1. Fe4Pt3Pd2 (C2/m): TM (remark: doubtful: it includes the strain energy of another functional's geometry) formation enthalpy -0.14 eV/atom
2. Hf$_{4}$ZrTi$_{3}$O$_{4}$ (Cm, no. 8): vdW-DF-cx (remark: doubtful: it includes the strain energy of another functional's geometry) formation enthalpy -1.91 eV/atom
3. HfTi$_{3}$N$_{4}$Se$_{2}$ (Cm, no. 8): r2SCAN formation enthalpy -1.58 eV/atom
4. Ta$_{3}$Ti$_{2}$V$_{2}$C$_{7}$ (R$\bar{3}$m, no. 166): PET-OMAD-S (machine-learned potential) formation enthalpy -0.73 eV/atom
5. Ta$_{5}$Cu (C2/m, no. 12): SevenNet-l3i5 (machine-learned potential) (remark: doubtful: it relaxed to a cell whose proportions differ from the given one's by over 8%) formation enthalpy 0.06 eV/atom
6. Ca$_{2}$Ni$_{4}$Al$_{3}$Ga (C222, no. 21): r²SCAN-L (remark: doubtful: it includes the strain energy of another functional's geometry) formation enthalpy -0.43 eV/atom
7. LaYO$_{3}$ (R$\bar{3}$, no. 148): LAK formation enthalpy -3.82 eV/atom
8. IrNi$_{5}$Zn$_{6}$ (Cmmm, no. 65): PBEsol formation enthalpy -0.25 eV/atom
9. MnGeS$_{4}$ (C2/m, no. 12): r2SCAN (remark: doubtful: it includes the strain energy of another functional's geometry) formation enthalpy -0.52 eV/atom
10. Pb3S2Se (Immm): LDA (remark: doubtful: it includes the strain energy of another functional's geometry) formation enthalpy -0.58 eV/atom
11. Ba$_{2}$Sc$_{2}$Au$_{2}$Te$_{3}$Se$_{3}$ (Pm, no. 6): PBEsol formation enthalpy -1.23 eV/atom
12. MnSc$_{2}$FeO$_{6}$ (R$\bar{3}$, no. 148): r2SCAN (remark: not the ground state) formation enthalpy -2.75 eV/atom